Computed values

According to TASK, a-ZrO2/a-SiO2 interface with a nearby oxygen vacancy (4.1 Å into the amorphous SiO2 from interface 2, at a site bonded to 2 Si) (remark: one site in one model; a metastable level in HSE06; the same calculation in HSE06 missed its lab check) has a (+1/0) charge transition level above the a-ZrO2 VBM of 1.14 eV.

At the r2SCAN meta-GGA level, F on As's site in InAl3As4 (P-43m) (an ordered alloy) shows a no. of unpaired e⁻ (charge +2) of 0.0, a no. of unpaired e⁻ (charge 0) of 0.0, a no. of unpaired e⁻ (charge -1) of 1, a no. of unpaired e⁻ (charge -2) of 0.0 and a local magnetic moment on the F atom in charge state -1, within its PAW sphere of 0.02 μB.